| compound | space group | system | method | remark | result |
|---|---|---|---|---|---|
| B1 carborundum | - | - | PBE | - | electronic density of states near the Fermi level (within about 0.2 eV) 0.137 states/eV per atom |
| ordered Ta0.5Nb0.5Ir | P4/mmm | (001) biaxial strain, ε = +0.8% | PBE | - | electronic density of states near the Fermi level (within about 0.2 eV) 0.783 states/eV per atom |
| Hf1 N3 Nb1 Zr1 | P3m1 | (0001) biaxial strain, ε = +1.5% | optB88-vdW | - | electronic density of states near the Fermi level (within about 0.2 eV) 0.366 states/eV per atom |
| moly disulfide (MoS2) | - | 2D form, lattice fixed to that of TaS2 | PBE | - | electronic density of states near the Fermi level (within about 0.2 eV) 0.437 states/eV per atom |
| chromium ditelluride (CrTe2) | - | 2D form, uniaxial ΔL/L_0 = +4% along the in-plane direction orthogonal to a shortest lattice vector | PBE | - | electronic density of states near the Fermi level (within about 0.2 eV) 0.574 states/eV per atom; spin polarization near E_F 61.86 %; maximum local spin moment 2.940 μB |
| Ga1 Na1 Se1 Te1 | P-6m2 | - | LDA | - | electronic density of states near the Fermi level (within about 0.2 eV) 0.882 states/eV per atom |
| ferric niobate (FeNbO4) | Cmmm | - | PBEsol | not the ground state; doubtful | electronic density of states near the Fermi level (within about 0.2 eV) 0.283 states/eV per atom; spin polarization near E_F -27.41 % |
| MnCo2Pd | P4mm | - | PBE | - | electronic density of states near the Fermi level (within about 0.2 eV) 0.713 states/eV per atom; mean magnitude of the group velocity on the Fermi surface 3.092 10⁵ m/s; spin polarization near E_F -48.81 %; maximum local spin moment 3.438 μB |
| C1 Si1 Sn1 Ta1 | Pmm2 | - | PBE | - | electronic density of states near the Fermi level (within about 0.2 eV) 0.569 states/eV per atom; mean magnitude of the group velocity on the Fermi surface 3.618 10⁵ m/s |
| Pt2ZnAg | P4/mmm | -1% biaxial strain in the (001) plane | rSCAN | doubtful | electronic density of states near the Fermi level (within about 0.2 eV) 0.439 states/eV per atom; mean magnitude of the group velocity on the Fermi surface 6.069 10⁵ m/s |
| Cd4SnSeTe4 | P4mm | on the lattice of Pb4SnSeTe4 | LAK | doubtful | electronic density of states near the Fermi level (within about 0.2 eV) 0.373 states/eV per atom |
| Fe1 Nb1 S4 | P2/m | - | rev-vdW-DF2 | - | electronic density of states near the Fermi level (within about 0.2 eV) 0.548 states/eV per atom; spin polarization near E_F -46.36 %; maximum local spin moment 0.899 μB |